Computed values

Within LAK on r²SCAN geometries, a Ga atom (bonded to 4 O; 3.45 Å from the defect) at interstitial H (charge -1; as H on metal; nearest metals In at 1.8 Å, In at 2.0 Å, Ga at 2.8 Å, Ga at 2.8 Å and In at 3.2 Å) in indium gallium oxide (amorphous, 1 In per 5 Ga) (remark: such values missed their lab check; a learned potential made the glass; usually not the lowest form at this charge; includes a lasting rearrangement of the glass; the sign means little, as η is near 1) is found to have a quadrupole coupling C_Q of ⁷¹Ga of 18.4 MHz.
A Ga atom (with a share of the trapped electrons; neighbours O at 1.84, 1.86 and 1.89 Å; nearest metal Ga at 2.83 Å; 1.71 Å from the defect) at an O vacancy (charge 0; the missing O was bonded to 2 Ga and 1 Zn; nearest metals Zn at 1.6 Å, Ga at 1.7 Å, Ga at 1.7 Å, Ga at 3.2 Å and Ga at 3.7 Å) in gallium zinc oxide (amorphous, 5 Ga per 1 Zn) was studied in HSE06 on r²SCAN geometries (remark: such values missed their lab check; a learned potential made the glass), where its quadrupole coupling C_Q of ⁷¹Ga equals 21.3 MHz and its field-gradient asymmetry η equals 0.58.